{"formula": "CdFeSi2O6", "sg": "C2/c, #15", "xc": "PBE+U", "formation energy per atom [eV/atom]": -2.55}
{"formula": "Lu2AlAs3", "sg": "P-6m2, #187", "xc": "DFT (PBE)", "remark": "doubtful: it includes the strain energy of another functional's geometry", "formation energy per atom [eV/atom]": -0.87}
{"formula": "In3GaP4", "sg": "Pmmm", "xc": "r2SCAN meta-GGA", "remark": "doubtful: it includes the strain energy of another functional's geometry", "formation energy per atom [eV/atom]": 0.24}
{"formula": "YSc2InP4", "sg": "I4/mmm, #139", "xc": "PET-MAD-S 1.6 (machine-learned potential)", "formation energy per atom [eV/atom]": -1.24}